Simulation summary

## non-crystalline InGaZnO4, O atom (bonded to 2 In and 1 Ga; 3.06 Å from the defect) at an O vacancy holding two H (charge +2; as one H on metal and a hydroxyl; the missing O was bonded to 2 In, 1 Ga and 1 Zn; nearest metals In at 2.0 Å, Zn at 2.1 Å, Ga at 2.3 Å, In at 2.8 Å and Zn at 3.2 Å)
HSE06 on r²SCAN geometries results
remark: such values missed their lab check; a learned potential made the glass
nuclear quadrupole coupling constant C_Q of ¹⁷O: 4.21 MHz